1. CaC2-type LuC2 [I4/mmm, no. 139]: AM05 cell volume per atom 12.4 Å³/atom
2. beta-MoMgO4: PBE+U E_f -2.40 eV per atom; vs expt.: formation enthalpy -329.9 kcal/mol (298 K)
3. Ag6Mo10O33 [P-1]: B3LYP (remark: it relaxed far from the starting structure) theoretical lowest direct bandgap 3.79 eV
4. Ag2Gd [I4/mmm, no. 139]: rVV10 E_f -0.31 eV per atom
5. LiAlSi2O6 [C2/c]: PBE+D3 theoretical electronic band gap 5.56 eV
6. orthorhombic Ruddlesden–Popper Ni3La4O10 [Cmce, no. 64]: PBEsol E_f -2.44 eV per atom
7. geikielite (MgTiO3) [R-3]: LAK theoretical electronic band gap 4.12 eV; vs expt.: band gap 3.7 eV (geikielite)
8. In3AgK2Se6 [C2/c, no. 15]: PBE+D3 E_f -0.73 eV per atom